crystal	symmetry	case	method	remark	computed band gap [eV]
monoclinic Pd₂AuIn₄	C2/m, #12	shear strain of +1.5% between the [010] and [001] directions	DFT-PBEsol	-	0.00
monoclinic Ag₃Cu₂	C2/m, #12	-	optB88-vdW	-	0.00
orthorhombic ordered Ge₀.₂₅Sn₀.₅Si₀.₂₅O₂	Cmm2, #35	-	DFT-r2SCAN	-	2.28
RbAu3Si	R3m	+1.5% biaxial strain in the (11-20) plane	rSCAN	doubtful: the gap is so narrow that the bands may be crossed or inverted	0.11
monoclinic YNbSe₄	C2/c, #15	biaxially strained by +1% in the (010) plane	DFT-r2SCAN	-	0.16
tetragonal YTi₂TaO₈	I4̄m2, #119	constrained to the LaTi₂TaO₈ lattice	DD-r2SCANH	-	4.85
tetragonal Rb₂SeCl₄IBr	I4mm, #107	-	DFT-PBEsol	-	1.69
cubic Ir₂CuTa	Fm3̄m, #225	-	DFT-PBEsol	-	0.00